First-principles data

Calculations on BN in P-6m2 with r2SCAN (remark: doubtful: it includes the strain energy of another functional's geometry) yield an E − E(P63/mmc) of 2776 meV/atom.